{"formula": "BaC2", "sg": "C2/c", "case": "Cs substituting for Ba, 25% Cs", "xc": "DFT (r2SCAN)", "lattice parameter a [Å]": 8.169, "lattice constant b [Å]": 4.608, "c lattice constant [Å]": 8.597, "⟨d⟩ from the doped site to its 8 NNs [Å]": 3.462, "relative change in mean atomic volume [%]": 6.741}
{"formula": "Sc4Pd2NiZn", "sg": "R-3m", "case": "Ag substituting for Zn, 1 in 4", "xc": "DFT (PBEsol)", "energy of substitution [eV]": 0.15}
{"formula": "F6 Fr2 Ni1", "sg": "Fm-3m", "case": "neutral H in an interstitial position, pure-element reservoirs, 36-atom supercell", "xc": "hybrid DFT (HSE06)", "remark": "doubtful: it includes the strain energy of another functional's geometry", "E_f [eV]": 2.29}
{"formula": "Au2 Ga1 Mn1", "sg": "Fm-3m", "xc": "hybrid DFT (HSE06)", "net magnetization [μ_B/atom]": 1.09}
{"formula": "Al4Ga2PN5", "sg": "C2", "xc": "GW (G₀W₀@PBE)", "calculated E_gap [eV]": 1.15}
{"formula": "Si11C", "sg": "P-4m2", "xc": "DFT (r2SCAN)", "lattice parameter a [Å]": 3.721, "c lattice constant [Å]": 15.88}
{"formula": "Mg1 O6 Sc2 Sn1(10-10) surface", "sg": "P-3m1", "case": "film thickness 11.6 Å", "xc": "DFT (LDA)", "E_vac − E_VBM [eV]": 5.51}
{"formula": "Ca1 Ga2 Pt1", "case": "(010) film, ≈10-Å-thick layer", "xc": "PBEsol+SOC", "electronic density of states near the Fermi level (within about 0.2 eV) [states/eV per atom]": 0.491}
{"formula": "Ba3BiO", "sg": "Pm-3m", "xc": "hybrid DFT (HSE06)", "remark": "doubtful", "electronic density of states near the Fermi level (within about 0.4 eV) [states/eV per atom]": 0.558}
{"formula": "CsLiMgS2", "sg": "I-4m2", "xc": "DFT (r2SCAN)", "V/N [Å3/atom]": 24.9}
{"formula": "Pt2 Ti1 Zn2", "sg": "C2/m", "xc": "DFT (PBEsol)", "Debye characteristic temperature from elastic data [K]": 266.2}
{"formula": "Ge1 Mn1 Ta1(10-10) surface", "sg": "P-62m", "case": "film thickness 5.6 Å", "xc": "hybrid DFT (HSE06)", "electronic density of states near the Fermi level (within about 0.2 eV) [states/eV per atom]": 0.482, "spin polarisation near the Fermi level [%]": -5.92, "largest on-site spin moment [μB]": 3.697}